Calculated properties

Si(001)-2×1 surface without adsorbates, band of the antisymmetric Sn-H stretch of SnH3 bonded to Ge (one mode per cell) at the reacting site after the step SnH4(g) → SnH3* + H* (at neighbouring atoms of two dimers in one row (bare Ge and bare Ge)), A_cell = 2.4 nm²
functional: PBEsol
remark: the product may have lower forms
harmonic wavenumber: 1889 cm-1

amorphous Ga-Zn oxide (Ga:Zn = 1:1), Zn atom (neighbours O at 1.94, 1.97 and 2.03 Å; H at 1.72 Å; nearest metal Ga at 2.76 Å; 1.72 Å from the defect) at an O vacancy holding one H (charge +1; as H on metal; the missing O was bonded to 1 Ga and 3 Zn; nearest metals Zn at 1.9 Å, Zn at 1.9 Å, Ga at 2.0 Å, Zn at 2.4 Å and Zn at 3.7 Å)
functional: r2SCAN
remark: such values missed their lab check; a learned potential made the glass
quadrupole coupling C_Q of ⁶⁷Zn: 25.3 MHz
field-gradient asymmetry η: 0.49

wurtzite aluminum nitride, magnesium–boron complex (Mg_Al–B_Al), charge +1, spin 1, about Cs symmetry, nucleus: Al with 4 N at 1.87 to 1.91 Å, 5.88 Å from the atom with the most spin, mean of 2 alike
functional: PBEsol on HSE06 geometries
remark: the isotropic part lacks core polarization
isotropic ²⁷Al hyperfine coupling a: -8.09 MHz
axial ²⁷Al hyperfine coupling b (A∥ = a + 2b): 0.26 MHz

O vacancy with added N near the interface of SiO2 on Si0.75Ge0.25(001) strained to Si, Si0.75Ge0.25 side of interface 1, d = 0.3 Å
functional: HISS
remark: one site in one model; not checked against measurements
passivation reaction energy (negative if exothermic) exchanging atoms with N2 molecules (Fermi level at mid-gap of Si0.75Ge0.25): -1.14 eV
passivation reaction energy (negative if exothermic) from NH3, releasing 3/2 H2 (Fermi level at mid-gap of Si0.75Ge0.25): 0.09 eV

(101) surface of α-cristobalite SiO2 bearing 2.4 trimethylsiloxy and 2.4 OH groups per square nanometer, O atom (in a molecule with no bond to the surface; bonded to H and C; donating an H bond to O) of intact adsorbed EtCOOH, adsorbed at a surface density of 0.61 × 10¹⁴ per cm²
functional: r2SCAN ΔSCF on r2SCAN+rVV10 geometries
remark: its lab check passed, but had no case like this; one of several forms of this termination; at best metastable, as a reacted form is lower
core-level O 1s binding energy (from the vacuum level of the adsorbate-free surface, calibrated to one measured line): 538.42 eV
core-level O 1s binding-energy shift (relative to the substrate's own line): 1.15 eV
initial-state part of the O 1s shift (relative to the substrate's own line): 0.94 eV
final-state (screening) part of the O 1s shift (relative to the substrate's own line): 0.21 eV

aminated m-HfO2(001) (3.8 μ-NH2 nm⁻², 3.8 μ-OH nm⁻²), Cl atom (bonded to Hf of the surface; accepting an H bond from N) of reacted Cl2 (split into Cl (on Hf) and Cl (on N)), adsorbed at a surface density of 0.95 × 10¹⁴ per cm²
functional: PBEsol ΔSCF on r2SCAN+rVV10 geometries
remark: its lab check passed, but had no case like this; the surface is metastable, as it has a lower form; other products may be lower
core-level Cl 2p3/2 binding energy (from the vacuum level of the adsorbate-free surface, calibrated to one measured line): 202.25 eV

clean Al(111), C atom (in C6H18HfN3; bonded to 3 H and N; one of 6 alike) of the adsorbed product of the step Hf(NMe2)4 → Hf(NMe2)3* + NMe2*, adsorbed at a surface density of 0.91 × 10¹⁴ per cm²
functional: r2SCAN ΔSCF on r2SCAN+rVV10 geometries
remark: not checked against measurements; the product may have lower forms; the hole is probably overscreened in this small cell; a charge-transfer final state, so the main line may lie higher
core-level C 1s binding-energy shift (relative to C bonded to 3 H and N in gaseous Hf(NMe2)4, a mean over 8 such atoms, after adding the adsorbate-free surface's work function): -0.61 eV
final-state (screening) part of the C 1s shift (relative to C bonded to 3 H and N in gaseous Hf(NMe2)4, a mean over 8 such atoms, after adding the adsorbate-free surface's work function): -1.48 eV

Sn(NMe2)4 adsorbed on bare rutile TiO2(110), coverage 0.87 × 10¹⁴ cm⁻², molecular state
functional: ωB97M-V//r2SCAN+rVV10
remark: not checked against measurements; depends on the slab's thickness; at best metastable, as a reacted form is lower in r2SCAN+rVV10
adsorption energy (negative if bound): -2.25 eV

reaction Ni(dmap)2* → Ni(CH3N(CH3)CH2C(CH3)O)(dmap)* + H* on Ni/Si-terminated NiSi(111) precovered with 2.6 Si per nm², 1.54 nm² cell, dmap: 1-dimethylamino-2-propoxide
functional: harmonic transition-state theory on optB88-vdW//rev-vdW-DF2
remark: the same calculation in rev-vdW-DF2 missed its lab check on clean surfaces' barriers; the barrier may be too high, as the path starts above the reactants' lowest state; may be too fast, as any rise to the separated fragments isn't counted
log10 of the forward rate constant in s⁻¹ (200 °C): 3.4
log10 of the forward rate constant in s⁻¹ (300 °C): 5.1
log10 of the forward rate constant in s⁻¹ (400 °C): 6.3
log10 of the reaction probability per collision from the gas (300 °C): 0.0

initially bare cubic TaN(100), then modified (N replaced by O: 5.2 per nm²), recoil ejection of O from the surface, kick along the outward normal to the O atom, which has 2 O-Ta bonds to the surface and is outermost, 0.77 nm² cell at 0 K, one trajectory after a recoil of 9.127 eV
functional: r2SCAN molecular dynamics
rise of the O (at 5.32 fs): 0.54 Å
rise of the O (at 11.77 fs): 1.06 Å
rise of the O (at 20.36 fs): 1.58 Å
rise of the O (at 29.19 fs): 2.00 Å
rise of the O (at 43.96 fs): 2.58 Å
rise of the O (at 58.46 fs): 3.05 Å

MeSH adsorbed on bare monoclinic ZrO2(-111), coverage 0.75 × 10¹⁴ cm⁻², molecular state
functional: ωB97M-V//r2SCAN+rVV10
remark: not checked against measurements; at best metastable, as a reacted form is lower in r2SCAN+rVV10
adsorption energy (negative if bound): -1.02 eV

clean Ir(111), ordered monolayer of the carboxylic acid C11H5F17O2 (R-COOH → RCOO* + ½ H2, R = 1H,1H,2H,2H-perfluorodecyl), 2.62 × 10¹⁴ molecules/cm², 1 per cell
functional: rev-vdW-DF2
remark: this kind of calculation missed its lab check; such changes were mostly too negative
change in work function on coating: -1.03 eV

a-In–Ga–Zn–O with cation ratio In:Ga:Zn = 2:1:1, In atom (bonded to 6 O at 2.05 to 2.53 Å), defect-free quenched configuration #8
functional: HSE06 on r2SCAN geometries
remark: such values missed their lab check, which had only other elements; a learned potential made the glass
quadrupole coupling C_Q of ¹¹⁵In: 378 MHz

clean RuAl(110) surface, ordered monolayer of the carboxylic acid C5H10O2 (R-COOH → RCOO* + ½ H2, R = butyl)
functional: optB88-vdW on rev-vdW-DF2 geometries
remark: not checked against measurements; r2SCAN+rVV10's magnetism here may be an artefact; a small difference, which magnifies errors
reaction energy per added molecule (on going from 3.19 to 3.99 per nm², negative if favourable): -1.3 eV
reaction energy per added molecule (on going from 3.99 to 5.32 per nm², negative if favourable): -2.0 eV

the aqueous oxidation of the Si-Ge bond of SiH(GeH3)(OH)-GeH3 (a cluster model of SiGe) by ClO⁻, 3 further explicit waters, etchant at 1 mol/L, one-step oxidation
functional: ωB97M-V/C-PCM//B3LYP-D4
remark: this method missed its lab check; only the oxidant's O transfer was searched, and its Cl transfer may be much faster; ωB97M-V's barriers for Ge and SiGe are far above those from measured etch rates
Gibbs energy barrier at 25 °C (largest rise from the reactants or any minimum reached first): 36.6 kJ/mol
log10 of the Eyring rate per bond in s⁻¹ (25 °C, 1 mol/L of etchant): 6.4

the reaction Rh(CH2CHCH2)(CO)2* → Rh(CH2CHCH)(CO)2* + H* on Rh(211) precovered with 11.2 H per nm², 1.07 nm² cell
functional: rev-vdW-DF2
remark: this method missed its lab check on clean surfaces' barriers; the layer rearranges into a higher form than its reference, and a lower one may exist
activation barrier from the adsorbed reactant: 0.58 eV
energy of the transition state relative to the gas-phase reactant: -2.76 eV